With DFT-r2SCAN, we obtain for Ta6AlSb (100) (Pm-3) a work function of 4.16 eV.
Calculations on CF-type calcium monoaluminate (100) with r2SCAN+rVV10 yield an ionization energy of 3.38 eV.
Calculations on Cr4GeSe8 (F-43m) with DFT-r2SCAN yield a volume of 22.2 Å³/atom.
As measured, AgGaTe2 (I-42d) has a density of 6.05 g/cm³ (chalcopyrite, X-ray) and a cohesive energy of 2.81 eV per atom (heat of atomization). Calculations on chalcopyrite silver gallium ditelluride with r2SCAN+rVV10 yield a density of 5.96 g/cm³, an energy above competing phases of -25 meV/atom and a cohesive energy of 3.10 eV/atom.
With DFT-r2SCAN, we obtain for the (001) surface of Sc2Au (Pnma) a surface energy of 1.51 J/m2.
Calculations on monoclinic silver antimony disulfide (C2/c) with r2SCAN+rVV10 yield a net moment of 0.00 μB/atom.
In the lab, Al2O3 (phase not stated) shows a mean surface energy of 0.905 J/m² (face). Calculations on aluminium oxide (001) (Pbcn) with DFT-r2SCAN yield a surface energy of 1.96 J/m2.
Calculations on NaSm2Rh2 (Immm) with DFT-r2SCAN yield an energy of formation of -0.45 eV/atom.
Calculations on Ni7O8 (Fm-3m) with r2SCAN+U yield an energy of formation of -1.17 eV/atom.
Calculations on Ca3(BO3)As (P6_3/mmc) with r2SCAN+rVV10 yield a density of 3.16 g/cm³, an energy above competing phases of -23 meV/atom and a cohesive energy of 5.73 eV/atom.
With DFT-PBEsol, we obtain for A15 V3Pd a net moment of 0.00 μB/atom.
With DFT-r2SCAN, we obtain for TiTaC2 (P4/mmm) a net moment of 0.00 μB/atom.
With r2SCAN+rVV10, we obtain for potassium hexahydroxyplumbate (R-3) a volume of 10.6 Å³/atom.
Experimentally, HgCr2O4 (Fd-3m) has a density of 7540 kg/m³, or 7.54 g/cm³ (cubic F). With r2SCAN+U, we obtain for spinel mercury chromite a density of 7.44 g/cm³ and an energy above competing phases of 9 meV/atom.
Calculations on Bi2(SeO3)2(SeO4) (C2/c) with DFT-HSE06 yield a calculated least direct gap of 5.20 eV, a density of 5.78 g/cm³ and an energy above competing phases of -22 meV/atom.
Calculations on Ni3In2Se2 shandite (compare: mixture) with RPBE against the same mixture relaxed again yield an energy in RPBE above the mixture of its competing phases of 35 meV per atom.
With DFT-r2SCAN, we obtain for Sc3TiN4 (Cmmm) an energy of formation of -2.12 eV/atom.
With AFQMC on cohesion (with the RPA's size correction), we obtain for Al2CS (I-42d) a cohesive energy by AFQMC of 5.185 eV per atom and a share of the cohesive energy that comes from correlation of 32 %.
With DFT-r2SCAN, we obtain for Y2Co2SiC (Immm) an energy of formation of -0.54 eV/atom.
With DFT-r2SCAN, we obtain for KZnAsO4 (I-4) an energy of formation of -1.69 eV/atom.
Calculations on Sr2Zn3Sn6 (Cmcm) with HSEsol yield a volume of 25.1 Å³/atom.
With DFT-HSE06, we obtain for CaMg3(CO3)4 (R32) a calculated band gap of 7.03 eV.
Calculations on Sr3CaRhO6 (11-20) (R-3c) with DFT-r2SCAN yield an ionization energy of 2.83 eV.
Calculations on calcium chloride hydroxide (P6_3mc) with r2SCAN+rVV10 yield a volume of 15.6 Å³/atom.